DFT results

- Ru(acac)3* → Ru(CH<sub>3</sub>C(O)CHC(CH<sub>2</sub>)O)(acac)2* + H* on B-modified Ru(10-15) (B coverage 10.6 nm⁻²), 1.69 nm² cell, acac: acetylacetonate: rev-vdW-DF2 (remark: this method missed its lab check on clean surfaces' barriers; the surface itself rearranges; the search may have missed a lower arrangement of the layer) apparent activation energy relative to the gas-phase reactant -2.72 eV
- reaction MoO2(acac)2* → MoO2(acac)* + acac* on Mo(321) precovered with 5.4 CH3 per nm², 1.67 nm² cell, acac: acetylacetonate: rev-vdW-DF2 (remark: this method missed its lab check on clean surfaces' barriers; the barrier may be far too high, as the path may not begin at the reactant's lowest pose; the layer rearranges into a higher form than its reference, and a lower one may exist; the search may have missed a lower arrangement of the layer; DFT didn't follow the whole path) apparent activation energy relative to the gas-phase reactant -3.42 eV
- MoO<sub>2</sub>Cl<sub>2</sub>(ads) → MoO<sub>2</sub>Cl(ads) + Cl(ads) on Mo<sub>3</sub>Si(110) (Si termination, H precoverage 14.8 nm⁻²), 1.35 nm² cell: rev-vdW-DF2 (remark: this method missed its lab check on clean surfaces' barriers; the layer rearranges into a higher form than its reference, and a lower one may exist) apparent activation energy relative to the gas-phase reactant -1.86 eV, ΔΔE_TS (covered − clean, each vs. gas phase) 0.81 eV
- N<sub>2</sub>O(ads) → NO(ads) + N(ads) on acetylacetonate-covered Ir(111) (3.1 ligands/nm²), 1.61 nm² cell, acac: acetylacetonate: RPBE//rev-vdW-DF2 (remark: the layer has a lower arrangement that the search missed; the barrier may be far too high, as the path may not begin at the reactant's lowest pose; the search may have missed a lower arrangement of the layer) apparent activation energy relative to the gas-phase reactant 1.36 eV
- reaction Ru(chd)(CO)3* → Ru(cyclo[CH2CHCHCHCHCH])(CO)3* + H* on Al-terminated RuAl(100) precovered with 16.1 H per nm², 1.61 nm² cell, chd: 1,3-cyclohexadiene: optB88-vdW//rev-vdW-DF2 (remark: the same calculation in rev-vdW-DF2 missed its lab check on clean surfaces' barriers; any barrier to entering the layer is left out) apparent activation energy relative to the gas-phase reactant -1.01 eV
- reaction Ni(tmeda)Cl2* → NiCl2* + tmeda* on Ni/Si-terminated NiSi(111) precovered with 2.6 N(CH3)2 per nm², 1.54 nm² cell, tmeda: tetramethylethylenediamine: RPBE//rev-vdW-DF2 (remark: the path may rise further; any barrier to entering the layer is left out; only an estimate, as no saddle converged; may be bound too weakly, as this method favours another spin) apparent activation energy relative to the gas-phase reactant 1.78 eV
- reaction Cu(P(CH3)3)(Cp)* → Cu(cyclo[CCHCHCHCH])(P(CH3)3)* + H* on Al-terminated θ-CuAl2(001) precovered with 2.7 CH3CH(CH2)CH3 per nm², 1.83 nm² cell: r2SCAN+rVV10//rev-vdW-DF2 (remark: the same calculation in rev-vdW-DF2 missed its lab check on clean surfaces' barriers; the barrier may be far too high, as the path may not begin at the reactant's lowest pose; the surface itself rearranges; the search may have missed a lower arrangement of the layer) apparent activation energy relative to the gas-phase reactant -1.24 eV, ΔΔE_TS (covered − clean, each vs. gas phase) -0.45 eV
- reaction Rh(C2H4)2(acac)* → Rh(C2H4)(acac)* + C2H4* on Rh(111) precovered with 10.2 O per nm², 1.57 nm² cell, acac: acetylacetonate: r2SCAN+rVV10//rev-vdW-DF2 (remark: the same calculation in rev-vdW-DF2 missed its lab check on clean surfaces' barriers; the energy of spin polarization is rev-vdW-DF2's; any barrier to entering the layer is left out; the slab's lower magnetic state isn't used) apparent activation energy relative to the gas-phase reactant -0.58 eV
- the reaction Ti(N(CH3)2)2Cl2* → Ti(N(CH3)2)Cl2* + N(CH3)2* on Al-terminated Al3Ti(110) precovered with 8.6 Cl per nm², 1.4 nm² cell: RPBE//rev-vdW-DF2 (remark: the surface itself rearranges; the program warned about an electronic state; may include a further rebuilding of the surface; the layer is metastable; only an estimate, as no saddle converged) apparent activation energy relative to the gas-phase reactant 3.34 eV
- reaction Co(acac)2* → Co(acac)* + acac* on Al/Co-terminated CoAl(110), acac: acetylacetonate: optB88-vdW//rev-vdW-DF2 (remark: the same calculation in rev-vdW-DF2 missed its lab check) apparent activation energy relative to the gas-phase reactant -1.74 eV
- reaction Co(Me-amd)2* → Co(CH3NC(CH2)NCH3)(Me-amd)* + H* on Si-terminated CoSi2(111) precovered with 8.1 Cl per nm², 1.49 nm² cell, Me-amd: N,N'-dimethylacetamidinate: optB88-vdW//rev-vdW-DF2 (remark: the same calculation in rev-vdW-DF2 missed its lab check on clean surfaces' barriers; the surface itself rearranges) apparent activation energy relative to the gas-phase reactant 0.43 eV
- SiH<sub>3</sub>Cl* → SiH<sub>2</sub>Cl* + H* on Cl-precovered, Si-terminated tetragonal MoSi<sub>2</sub>(112) (8.1 Cl/nm²), 1.24 nm² cell: optB88-vdW//rev-vdW-DF2 (remark: the same calculation in rev-vdW-DF2 missed its lab check on clean surfaces' barriers; the layer has a lower arrangement that the search missed; the surface itself rearranges; the layer rearranges into a higher form than its reference, and a lower one may exist; may include a further rebuilding of the surface) apparent activation energy relative to the gas-phase reactant 1.37 eV, ΔΔE_TS (covered − clean, each vs. gas phase) 1.36 eV
- reaction CoCp2* → Co(cyclo[CCHCHCHCH])(Cp)* + H* on Co/Si-terminated CoSi(100) precovered with 6.4 Cl per nm², 1.56 nm² cell: optB88-vdW//rev-vdW-DF2 (remark: the same calculation in rev-vdW-DF2 missed its lab check on clean surfaces' barriers; any barrier to entering the layer is left out) apparent activation energy relative to the gas-phase reactant -1.53 eV
- reaction Ti(N(CH3)2)2Cl2* → Ti(CH3NCH2)(N(CH3)2)Cl2* + H* on Si-terminated C49-TiSi2(021) (axes a < c < b): RPBE//rev-vdW-DF2 (remark: the barrier may be too low, as DFT didn't follow the whole path) apparent activation energy relative to the gas-phase reactant 1.36 eV
- Al(CH<sub>3</sub>)<sub>3</sub>* ⟶ Al(CH<sub>3</sub>)<sub>2</sub>* + CH<sub>3</sub>* on Al/Ir-terminated IrAl(110) with an Cl areal density of 7.8 atoms per nm², 1.02 nm² cell: RPBE//rev-vdW-DF2 (remark: the layer rearranges into a higher form than its reference, and a lower one may exist; any barrier to entering the layer is left out; only an estimate, as no saddle converged) apparent activation energy relative to the gas-phase reactant 0.61 eV
- elementary step Si<sub>2</sub>H<sub>6</sub>* → SiH<sub>3</sub>SiH<sub>2</sub>* + H* on NbSi<sub>2</sub>(10-12) (Si termination) with N(CH<sub>3</sub>)<sub>2</sub> pre-adsorbed at 3.9 per nm², 1.53 nm² cell: rev-vdW-DF2 (remark: this method missed its lab check on clean surfaces' barriers; the layer rearranges into a higher form than its reference, and a lower one may exist) apparent activation energy relative to the gas-phase reactant -0.31 eV, ΔΔE_TS (covered − clean, each vs. gas phase) 0.66 eV
- reaction Ta(CH<sub>3</sub>)<sub>3</sub>Cl<sub>2</sub>* → Ta(CH<sub>3</sub>)<sub>2</sub>Cl<sub>2</sub>* + CH<sub>3</sub>* on Al-terminated Al<sub>3</sub>Ta(110) precovered with 7.2 CH<sub>3</sub> per nm², 1.4 nm² cell: RPBE//rev-vdW-DF2 (remark: the layer has a lower arrangement that the search missed; the barrier may be too high, as the path starts above the reactants' lowest state; the layer rearranges into a higher form than its reference, and a lower one may exist; a lower path may have been missed; only an estimate, as no saddle converged; DFT didn't follow the whole path) apparent activation energy relative to the gas-phase reactant 2.07 eV
- reaction Al(Me-amd)I2* → AlI<sub>2</sub>* + Me-amd* on Al-terminated Ni<sub>2</sub>Al<sub>3</sub>(10-11), Me-amd: N,N'-dimethylacetamidinate: optB88-vdW//rev-vdW-DF2 (remark: the same calculation in rev-vdW-DF2 missed its lab check; only an estimate, as no saddle converged) apparent activation energy relative to the gas-phase reactant -1.67 eV
- SiH<sub>4</sub>* → SiH<sub>3</sub>* + H* on W-precovered, Si-terminated tetragonal WSi<sub>2</sub>(112) (18.5 W/nm²), 1.24 nm² cell: optB88-vdW//rev-vdW-DF2 (remark: the same calculation in rev-vdW-DF2 missed its lab check on clean surfaces' barriers; the surface itself rearranges; the layer rearranges into a higher form than its reference, and a lower one may exist; the layer is metastable; only an estimate, as no saddle converged) apparent activation energy relative to the gas-phase reactant -2.26 eV
- SiHCl<sub>3</sub>(ads) → SiHCl<sub>2</sub>(ads) + Cl(ads) on TaSi<sub>2</sub>(10-12) (Si termination, I precoverage 6.5 nm⁻²), 1.53 nm² cell: rev-vdW-DF2 (remark: this method missed its lab check on clean surfaces' barriers; the surface itself rearranges; the layer rearranges into a higher form than its reference, and a lower one may exist; the search may have missed a lower arrangement of the layer) apparent activation energy relative to the gas-phase reactant 2.39 eV